With HSE06 on r²SCAN+rVV10 geometries, we obtain for perovskite SrZrO3 with 1 La for Sr and 1 K for Sr in 8 formula units (lowest arrangement found, stress-free, space group Pm) (remark: not checked against measurements) a computed bandgap of 5.38 eV.

Calculations on Gd-doped monoclinic Hf₀.₂₅Zr₀.₇₅O₂ (P21/c) with Gd on 6.25% of cation sites and charge-compensating vacancies on 1.56% of O sites (stress-free, one quasi-random Zr23Hf7Gd2O63 cell) with HSE06 on r²SCAN+rVV10 geometries (remark: not checked against measurements; 4f levels left out) yield a computed bandgap (counting any defect levels) of 5.25 eV.

With HSE06 on r²SCAN+rVV10 geometries, we obtain for tetragonal P42/nmc Hf₀.₇₅Zr₀.₂₅O₂ with Sr substituting 6.25% of the cation sites and charge-compensating vacancies on 3.12% of the O sites (stress-free, one quasi-random Hf23Zr7Sr2O62 cell) (remark: not checked against measurements; the tetragonal cell is distorted, and is tetragonal only on average) a computed bandgap (counting any defect levels) of 5.64 eV.

Calculations on monoclinic (P21/c) Hf0.5Zr0.5O2 with Tm on 18.8% of the cation sites and compensating vacancies on 4.69% of the O sites (stress-free, one quasi-random Hf13Zr13Tm6O61 cell) with HSE06 on r²SCAN+rVV10 geometries (remark: not checked against measurements; 4f levels left out) yield a computed bandgap (counting any defect levels) of 5.16 eV.

With HSE06 on r²SCAN+rVV10 geometries, we obtain for rocksalt-structured AlN with 8.33% of its cation sites taken by Li and 8.33% by V (stress-free, one quasi-random Al40Li4V4N48 cell) (remark: this method missed its lab check) a computed bandgap (counting any defect levels) of 1.57 eV.

With HSE06 on r²SCAN+rVV10 geometries, we obtain for a parallel bilayer of Bi2SeTe2 in AbCaB CaBcA stacking (sites lettered from the bottom, anions in capitals) (remark: not checked against measurements) a computed bandgap of 1.01 eV.

Calculations on Be-substituted Pbca Hf₀.₅Zr₀.₅O₂ (antipolar orthorhombic), Be/(all cations) = 3.12%, compensating O vacancy site fraction = 1.56% (clamped to the polar phase's (111) plane at 0% biaxial strain, in its own lowest orientation, one quasi-random Zr16Hf15BeO63 cell) with HSE06 on r²SCAN+rVV10 geometries (remark: not checked against measurements) yield a computed bandgap (counting any defect levels) of 5.52 eV.

Calculations on monoclinic (P21/c) HfO2 with Y on 3.12% of the cation sites and V on 3.12% of the cation sites (stress-free, one quasi-random Hf30YVO64 cell) with HSE06 on r²SCAN+rVV10 geometries (remark: not checked against measurements) yield a computed bandgap (counting any defect levels) of 2.89 eV.

With HSE06 on r²SCAN+rVV10 geometries, we obtain for wurtzite ZnS containing 41.7 at.% cadmium relative to total cations (stress-free, one quasi-random Zn28Cd20S48 cell, uniform polarization reversal through the layered hexagonal structure) a computed bandgap (at the transition state) of 2.52 eV.

With HSE06, we obtain for HfO₂ in the tetragonal P42/nmc phase with 6.25% barium and 12.5% tantalum substitution on the cation sublattice (stress-free, one quasi-random Hf26Ta4Ba2O64 cell) (remark: not checked against measurements; the tetragonal cell is distorted, and is tetragonal only on average) a computed bandgap (counting any defect levels) of 5.02 eV.

Calculations on NaTaO₃ crystallized in a perovskite lattice (stress-free, space group Pnma) with HSE06 on r²SCAN+rVV10 geometries (remark: not checked against measurements) yield a computed bandgap of 4.28 eV.

With HSE06 on r²SCAN+rVV10 geometries, we obtain for polar o-Hf₀.₅Zr₀.₅O₂ with 3.12% of the cations replaced by Ba and 1.56% of the O sites left vacant as compensation ((001) film at +3% biaxial strain, one quasi-random Zr16Hf15BaO63 cell, uniform polarization reversal with oxygen crossing the cation planes, through Pbcm) a computed bandgap (at the transition state) of 4.47 eV.

With r²SCAN+rVV10, we obtain for La-substituted Pbca ZrO₂ (antipolar orthorhombic), La/(all cations) = 6.25%, compensating O vacancy site fraction = 1.56% (clamped to the polar phase's (001) plane at +1% biaxial strain, in its own lowest orientation, one quasi-random Zr30La2O63 cell) (remark: not checked against measurements) a computed bandgap (counting any defect levels) of 3.99 eV.

With HSE06 on r²SCAN+rVV10 geometries, we obtain for zb-AlN:Ga,La with Ga on 16.7% and La on 16.7% of cation sites (stress-free, one quasi-random Al32Ga8La8N48 cell) (remark: this method missed its lab check) a computed bandgap (counting any defect levels) of 3.40 eV.

With HSE06 on r²SCAN+rVV10 geometries, we obtain for wurtzite-type GaN with lithium substituted on 12.5% and hafnium on 25% of the cation sites (stress-free, one quasi-random Ga30Hf12Li6N48 cell, lowest unconstrained path found for polarization reversal in 48 formula units) a computed bandgap (at the transition state) of 2.77 eV.

Calculations on cation-codoped polar orthorhombic HfO₂ containing La (6.25% of cation sites) and Ta (6.25% of cation sites) ((001) film at +2% biaxial strain, one quasi-random Hf28La2Ta2O64 cell, lowest unconstrained path found for polarization reversal in 32 formula units) with HSE06 on r²SCAN+rVV10 geometries yield a computed bandgap (at the transition state) of 5.43 eV.

With LDA, we obtain for GaN with dual cation substitution by Li (8.33%) and Ti (16.7%) in the layered-hexagonal (h-BN-type) phase, layers held planar (stress-free, one quasi-random Ga36Ti8Li4N48 cell) (remark: the same calculation in HSE06 missed its lab check) a computed bandgap (counting any defect levels) of 1.06 eV.

With HSE06, we obtain for Sr-Mo co-doped m-HfO₂ (P21/c), 6.25 cat% Sr and 6.25 cat% Mo (stress-free, one quasi-random Hf28Sr2Mo2O64 cell) (remark: not checked against measurements) a computed bandgap (counting any defect levels) of 3.54 eV.

With optB86b-vdW, we obtain for a parallel bilayer of GaSe-type AlSe on HfSe2 in AbC AbbA stacking (sites lettered from the bottom, anions in capitals, strained to a common lattice) (remark: not checked against measurements) a computed bandgap of 0.52 eV.

With HSE06 on r²SCAN+rVV10 geometries, we obtain for GaN with dual cation substitution by Mg (8.33%) and Ti (8.33%) in the layered-hexagonal (h-BN-type) phase, layers held planar (clamped to the wurtzite phase's (0001) plane at +2% biaxial strain, one quasi-random Ga40Mg4Ti4N48 cell) (remark: this method missed its lab check) a computed bandgap (counting any defect levels) of 2.75 eV.

With optB86b-vdW, we obtain for a bilayer of GaSe-type Ga2SeTe (Te-Ga-Ga-Se from the bottom) on ZrSe2 in AbC AccA stacking (sites lettered from the bottom, anions in capitals, strained to a common lattice) (remark: not checked against measurements; rough, as the gap is nearly or fully closed; a negative gap means that bands overlap) a computed bandgap of 0.00 eV.

Calculations on the non-polar Pbcn phase of Hf₀.₇₅Zr₀.₂₅O₂ with 6.25% of the cations replaced by La and 1.56% of the O sites vacant for charge compensation (stress-free, one quasi-random Hf23Zr7La2O63 cell) with HSE06 on r²SCAN+rVV10 geometries (remark: not checked against measurements) yield a computed bandgap (counting any defect levels) of 4.91 eV.

Calculations on Si,Ce co-doped antipolar orthorhombic Pbca ZrO₂ with 3.12% Si and 3.12% Ce on the cation sites (stress-free, one quasi-random Zr30SiCeO64 cell) with LDA (remark: not checked against measurements) yield a computed bandgap (counting any defect levels) of 2.15 eV.

With HSE06 on r²SCAN+rVV10 geometries, we obtain for polar orthorhombic (Pca21) Hf0.5Zr0.5O2 with Y on 6.25% of the cation sites and Ta on 6.25% of the cation sites (clamped to the polar phase's (001) plane at +2% biaxial strain, in its own lowest orientation, one quasi-random Hf14Zr14Y2Ta2O64 cell) (remark: not checked against measurements) a computed bandgap (counting any defect levels) of 5.33 eV.